Simulation summary

monolayer H-MoTe2 on a polar monolayer of α-In2Se3, 2×2 on √3×√3 cells, rotated by 30°, the polar layer strained to fit, the polar layer's dipole towards H-MoTe2, which lies on its fourfold side by rev-vdW-DF2 (remark: not checked against measurements) -> binding energy between the layers 15.19 meV/Å^2, vertical distance between the nearest atomic planes of adjacent layers 3.560 Å